| Formula | Space group | Case | Functional | Remark | Result | experimental value |
|---|---|---|---|---|---|---|
| Al₃AuLa (1 0 0) | I4mm | slab thickness = 6.5 Å | DFT (PBE) | - | E_vac − EF 3.9 eV | - |
| NbReGe4 | C2/m | (100) surface, 4.1 Å film | DFT (PBEsol) | - | E_vac − EF 4.5 eV | - |
| O₆SnSr₂Ti | P4/mmm | - | DFT (PBEsol) | - | V/N 13 A^3/atom | - |
| HfRe₂S₃Se₃ | - | freestanding sheet | SCAN | doubtful | VBM depth below vacuum 5.3 eV | - |
| MnP-type NiSi | Pnma | (001) surface, 8.3 Å film | vdW-DF-cx | - | E_vac − EF 4.6 eV | NiSi (Pnma): work function = 4.82 eV |
| alpha-F₃Ga | - | neutral native Ga interstitial (Gaᵢ), F-rich limit, 32-atom supercell | DFT (PBE) | doubtful: it includes the strain energy of another functional's geometry | formation energy E_f 14.4 eV | - |
| AuCuIn8 | C222 | (010) surface, 12.2 Å film | DFT (PBE) | doubtful | density of electronic states g(E) within roughly 0.2 eV on either side of the Fermi level 0.513 states/eV per atom | - |
| S₂SnTe₂Ti | P3m1 | Sb-for-Sn substitution (Sb_{Sn}), 1-in-4 replacement | PET-OMat-S (machine-learned potential) | doubtful: it includes the strain energy of another functional's geometry | substitution energy E_sub 0.4 eV | - |
| HfSiC2 | R3m | (11-20) surface, 8.2 Å film | DFT (PBEsol) | - | surface energy γ 1.7 J m-2 | - |
| CuPt-ordered InGaAs2 | R3m | (11-20) surface, 10.4 Å film | PBE+D3(BJ) | - | VBM depth below vacuum 4.9 eV | - |
| CNNbTa (112̄0) | P3m1 | slab thickness = 6.0 Å | r2SCAN meta-GGA | - | surface energy γ 3.0 J m-2 | - |
| chalcopyrite CuGaTe₂ | I4̄2d | neutral native Te interstitial (Teᵢ), 32 atoms/cell | r²SCANh | - | calculated largest gap near EF 1.115 eV; calculated E_LUMO − E_HOMO 1.115 eV | undoped CuGaTe2 (chalcopyrite, I-42d): band gap = 1.24 eV (direct) |